With PET-OMat-S (machine-learned potential), we obtain for FeV₂InN (space group P4/mmm, tetragonal) (using the FeCo₂InN cell parameters) an elastic tensor component C44 of 121.0 GPa, a Poisson's ratio (Voigt–Reuss–Hill average) of 0.321, an isotropic aggregate VP of 6.986 km/s, a vt (polycrystal) of 3.587 km/s and a θD from the mean sound velocity of 530.8 K.